Computed values

| crystal | symmetry | theory | remark | formation energy [eV/atom] |
|---|---|---|---|---|
| tetragonal SrScSb | P4/nmm | HSE06 | doubtful: it includes the strain energy of another functional's geometry | -0.9 |